As4S2TeSeCl4 (Cm) | rev-vdW-DF2 (remark: doubtful: it relaxed to a cell whose proportions differ from the given one's by over 8%) | V/N 24.1 Å³/atom
Cs3RbK2Bi2 (P3m1, no. 156) | PET-MAD-S 1.6 (machine-learned potential) | C44 5.80 GPa | νH 0.227 | longitudinal acoustic velocity (polycrystalline average) 2.147 km/s | transverse acoustic velocity vT in polycrystalline form 1.276 km/s | elastic-constant Debye temperature TD 112.1 K
AgCuAl2S4 (I-42m, no. 121), under an applied pressure of 20 GPa | HSE | relative change in volume ΔV/V0 -15.97 %
zinc-blende SiGe (F-43m), -1.2% uniaxial strain along [001] | HSE | calculated bandgap 0.91 eV; vs observed: Si0.5Ge0.5 (alloy, amorphous): optical gap = 1.45 eV (film, hydrogenated a-Si,Ge:H, about 50 at.% Ge, glow discharge, Tauc plot)
WMoO6 (P4/nmm, no. 129) | PET-OMAD-S (machine-learned potential) | G_VRH 80.66 GPa | Young's modulus (Voigt–Reuss–Hill average) 203.2 GPa | C11 299.8 GPa | C12 177.5 GPa | C13 77.91 GPa | C33 144.7 GPa
CrFe2Si3 (Cmmm, no. 65) | GGA-PBEsol | bulk modulus B 172 GPa
CsBe4As3 (P4/mmm, no. 123) | HSE | calculated lowest direct bandgap 1.361 eV | reciprocal of the direction-averaged inverse hole effective mass 0.272 m0
Ta5Al (C2/m, no. 12) | HSE | DOS within ~0.2 eV of EF 0.555 states/eV per atom | G_VRH 71.89 GPa | Young's modulus (Voigt–Reuss–Hill average) 191.4 GPa | νH 0.331 | longitudinal acoustic velocity (polycrystalline average) 4.439 km/s | transverse acoustic velocity vT in polycrystalline form 2.229 km/s
Pd2Al3 (P6_3/mmc, no. 194) | r²SCAN (remark: doubtful: the cell is unstable against strain in DFT) | C11 96.64 GPa | C12 132.9 GPa | C13 111.8 GPa | C33 165.7 GPa | C44 59.32 GPa
Sn2PtS3Se3 (P3m1, no. 156), under an applied pressure of 4.5 GPa | CAM-B3LYP (remark: doubtful: the step to a band edge, which was taken from another method's bands, may not hold here) | calculated bandgap 2.95 eV
Mg2GaAl3O8 (R3m) | GGA-PBEsol | E_form -2.87 eV atom⁻¹
TiTaNiSi5 (P4/mmm, no. 123) | WC (remark: doubtful: it includes the strain energy of another functional's geometry) | E_form -0.21 eV atom⁻¹
Fe2Se3 (R-3) | GGA-PBEsol (remark: doubtful) | DOS within ~0.2 eV of EF 1.122 states/eV per atom | spin polarization P close to the Fermi level -25.47 %
ZnBi2O4 (C2/m, no. 12) | HSE (remark: doubtful) | reciprocal of the direction-averaged inverse hole effective mass 2.048 m0
NiZnAs (Pmn2_1, no. 31) | PET-OMat-S (machine-learned potential) | E_form -0.16 eV atom⁻¹
GaAl3BAs5 (R3m, no. 160), 14% unlike-species pairs, R3m ordering | HSE | a-axis length 3.895 Å | unit cell dimension c 48.02 Å | density 4.234 g/cc | average nearest-neighbour interatomic distance 2.336 Å